Nb6RuZn intermetallic in I4/mmm / DFT (r2SCAN) / wavelength (dip in reflectance): 600 nm / reflectance (dip in reflectance): 61 %
Y2Pt4InSn3 intermetallic in P-4m2 / DFT (r2SCAN) / wavelength (dip in reflectance): 440 nm / reflectance (dip in reflectance): 37 %